First-principles data

Task: estimate the optB86b-vdW result for SnTe in Cmcm.
Answer: total magnetic moment per atom 0.0 μB per atom

Task: estimate the r²SCAN result for perovskite yttrium scandate.
Answer: STH level depth 1.83 eV and hole self-trapping energy 0.471 eV

Q: What does r²SCAN+D4 give for hafnium trisulfide (HfS3) in P2_1/m, No. 11?
A: The modulus of elasticity in shear is 26 GPa and the modulus of elasticity in tension is 64 GPa.

Q: What does the study of a defect (r²SCAN+rVV10, against HSE06's band edges) give for a Ta_Te center in In2TeSe4 in I4/m, No. 87?
A: The defect formation energy at mid-gap under the most favorable growth conditions is 4.20 eV.

Task: estimate the r²SCAN result for interstitial N in C49 TiSi2 in Cmcm.
Answer: interstitial nitrogen binding energy -1.08 eV, volume change on inserting one N atom 9.5 Å³ and total magnetic moment of the cell with one extra N atom relative to the pristine cell 0.00 μ_B

Task: estimate the r²SCAN+U, scaled to measurement result for magnesium hydroxyfluoride (Mg(OH)F) in Pnma, No. 62.
Answer: r2SCAN+U-derived photon energy of Mn(II) emission 1.82 eV

Q: What does HSE06 give for AlIn3O6 in R-3, No. 148?
A: The theoretical minimum direct band gap is 3.49 eV and the theoretical band gap with SOC is 3.34 eV.

Task: estimate the optB86b-vdW result for NdTe2Se in Cmcm (remark: 4f moments left out).
Answer: total magnetic moment per atom 0.0 μB per atom

Q: What does r²SCAN give for Mo7Ti in P4/mmm, No. 123?
A: The average volume per atom is 16 Å³/atom.

Q: What does r²SCAN give for HfSr2Li2Se5 in C2/m, No. 12?
A: The mass per unit volume is 5.17 g/cm^3, the energy above the lowest-energy combination of other phases is 38 meV atom⁻¹ and the cohesive energy Ec is 4.40 eV/atom.

Q: What does r²SCAN give for ZnPd6Zr in P4/mmm, No. 123?
A: The mass per unit volume is 10.79 g/cm^3, the energy above the lowest-energy combination of other phases is 9 meV atom⁻¹ and the total DOS at the Fermi energy is 0.68 per eV per atom.

Q: What does r²SCAN give for NaGaO2 in Pbca?
A: The mass per unit volume is 4.00 g/cm^3, the energy above the lowest-energy combination of other phases is 8 meV atom⁻¹ and the cohesive energy Ec is 4.45 eV/atom.
As measured, NaGaO2 (β-NaFeO2 type, Pna21) has a density of 3.91 g/cm³.